| compound | space group | case | functional | remark | result |
|---|---|---|---|---|---|
| Sb₄GaN₄As | I-4m2 | in the unit cell of In₄GaN₄As | DFT-PBEsol | doubtful | N(E) within ~0.2 eV of EF 0.474 states/eV per atom |
| In3B3N4P2 | Amm2 | - | r2SCAN+D3(BJ) | - | N(E) within ~0.4 eV of EF 0.167 states/eV per atom |
| NbCo₂Pt intermetallic | P4/mmm | - | DFT (r2SCAN) | - | N(E) within ~0.2 eV of EF 0.324 states/eV per atom; mean Fermi speed 3.692 10⁵ m/s; spin polarisation near the Fermi level -45.50 %; VRH shear modulus G 139.1 GPa; Hill-averaged Young's modulus 350.9 GPa; elastic tensor component C11 401.7 GPa |
| KTlO (potassium thallium oxide) | C2/m | - | TASK | - | reciprocal of the direction-averaged inverse hole effective mass 1.818 m_0 |
| Na2GaI3 | C2/m | C2/m order | hybrid DFT (HSE06) | - | calculated bandgap energy 3.66 eV |
| Ni9ZnSi2 | P4/mmm | - | PBEsol+DMFT | - | max. long-lived d moment (PM state) 0.200 Bohr magnetons; highest instantaneous on-site magnetic moment of the d electrons 1.004 Bohr magnetons; quasiparticle mass enhancement factor m*/mb 1.611 |
| InSnO3 | P-31m | -0.8% biaxial strain in the (0001) plane | DFT (r2SCAN) | - | onset energy of strong light absorption (abs. coeff. 10/μm) 3.177 eV; reflectance (589 nm) 14.87 %; refractive index at 589 nm 2.237; k at 589 nm 0.178; refractive index at 193 nm 1.578; k at 193 nm 0.702 |
| Mg₃P₂O₈ | Cmce | - | hybrid DFT (HSE06) | - | calculated bandgap energy 7.10 eV |
| NbPt₃ intermetallic | Pmmn | -1% (100) biaxial strain | DFT (r2SCAN) | - | d_max from Pt to its first coordination shell 2.827 Å; (100) out-of-plane strain 0.872 % |
| BeZn₂SeTe₂ | P3m1 | - | DFT-PBEsol | - | elastic tensor component C13 32.14 GPa; elastic tensor component C33 115.8 GPa; elastic tensor component C44 25.48 GPa; Poisson's ratio (Hill) 0.282; longitudinal sound speed in the polycrystalline material 4.218 km/s; transverse elastic wave velocity in the polycrystal 2.326 km/s |
| MgCdSe₂ (magnesium cadmium selenide) | R3m | - | B3PW91 | - | calculated bandgap energy 2.53 eV |
| In₅Ga₂As₇ (indium gallium arsenide) | R3m | - | MACE-MPA-0 (machine-learned potential) | - | elastic tensor component C44 19.53 GPa; Poisson's ratio (Hill) 0.317; calculated Vickers hardness (empirical relation) 3.312 GPa; longitudinal sound speed in the polycrystalline material 3.958 km/s; transverse elastic wave velocity in the polycrystal 2.049 km/s; Debye temperature derived from elastic moduli 224.6 K |
| CsCl-type RuSi | Pm-3m | - | DFT (LDA) | - | N(E) within ~0.2 eV of EF 0.128 states/eV per atom |
| UNi₂B₂C | I4/mmm | +1.5% strain applied along the [110] axis | DFT-PBEsol | - | mean strain normal to the load axis -0.379 % |
| CaPdBN | P4/nmm | +2% (110) biaxial strain | DFT-PBEsol | doubtful | total energy per atom referenced to zero strain 9.533 meV/atom |
| AlGaN₂ (aluminum gallium nitride) | R-3m | - | hybrid DFT (HSE06) | - | ρ_calc 5.899 g cm⁻³; average distance from each atom to its closest neighbor 2.049 Å |
| In₄GaN₅ (indium gallium nitride) | I4/m | -0.8% strain applied along the [100] axis | DFT (r2SCAN) | - | total energy per atom referenced to zero strain 0.630 meV/atom; axial stress under uniaxial loading (tensile positive) -1.946 GPa |
| SrCu₂S₂ (strontium copper sulfide) | I4/mmm | - | DFT (r2SCAN) | - | formation energy per atom -1.08 eV per atom |
| Ba₂CuNi₃P₈ (barium copper nickel phosphide) | P-4m2 | -3.6% strain applied along the [110] axis | AM05 | - | calculated bandgap energy 0.00 eV |
| CaLa2IrO6 | R-3 | - | DFT (LDA) | - | N(E) within ~0.2 eV of EF 0.544 states/eV per atom; spin polarisation near the Fermi level -70.00 %; maximum local spin moment 0.628 Bohr magnetons |
| Au2InBi | P4/mmm | -2.25% uniaxial strain along [100], other dimensions held | DFT (r2SCAN) | - | average distance from each atom to its closest neighbor 2.871 Å; shortest Au–neighbor distance in the first coordination shell 2.871 Å; d_max from Au to its first coordination shell 2.901 Å |
| HfSn₄S₄Se₆ | P3m1 | +2% (0001) biaxial strain | SevenNet-0+D3(BJ) (machine-learned potential) | - | cell volume per atom 24.0 Å³/atom |
| TiWCo₉Cu intermetallic | R3m | - | DFT (r2SCAN) | doubtful | calculated bandgap energy 0.00 eV |
| CaFeIrGe2 | I-4m2 | +1.5% biaxial strain in the (100) plane | LAK | - | magnetic moment 0.61 μB per atom |